- non-crystalline Ga-Zn oxide of metal composition Ga:Zn = 1:2, Zn atom (bonded to 4 O; 3.02 Å from the defect) at interstitial H (charge -1; as H on metal; nearest metals Ga at 1.5 Å, Ga at 2.6 Å, Zn at 2.9 Å, Zn at 3.0 Å and Ga at 3.1 Å): LAK on r2SCAN geometries (remark: such values missed their lab check; a learned potential made the glass; usually not the lowest form at this charge; includes a lasting rearrangement of the glass) ⁶⁷Zn NQCC (C_Q) 15.1 MHz